First-principles data

When La2Br4ICl in Amm2 (shear strain of +1.2% between the [010] and [100] directions) is calculated with DFT (r2SCAN), the lowest zone-centre optic mode frequency (negative when imaginary) is 49.27 cm^-1, the ε_∞ (isotropic average) is 3.942 and the static refractive index n(0) averaged over directions is 1.986.
We ran rVV10 on VSeCl in C2/m and found that its lowest zone-centre optic mode frequency (negative when imaginary) is 94.69 cm^-1.
When Zn2HgCd2S5 in R3m is calculated with Stillinger-Weber (force field), the lowest zone-centre optic mode frequency (negative when imaginary) is 41.94 cm^-1.
We ran DFT (r2SCAN) on Y2B3C in Imm2 and found that its lowest zone-centre optic mode frequency (negative when imaginary) is 179.3 cm^-1.